Calculated properties

PtPdSi$_{2}$ [Pmc2$_{1}$, No. 26], (010) surface, 18.2 Å film by PBEsol (remark: doubtful: it includes the strain energy of another functional's geometry) -> surface energy 2.2 J/m2
AuMgPt4 [Pm] by LDA (remark: doubtful) -> density of states within about 0.4 eV of the Fermi level 0.710 states/eV per atom
cobalt monoaluminide [P6$_{3}$/mmc, No. 194], (10-10) surface, 9.3 Å film by PBE (remark: doubtful: the cells may differ in a second way, such as a distortion that only some of them made, so their differences needn't come from the stated change) -> work function 4.2 eV
Mg$_{3}$Ag$_{2}$Te$_{4}$ [P-43m, No. 215], point defect Sb$_{Te}$, 1 in 16 by PBEsol -> lattice constant a 6.474 Å, mean distance from the doped site to its 5 nearest neighbours 2.764 Å, change in volume per atom -0.214 %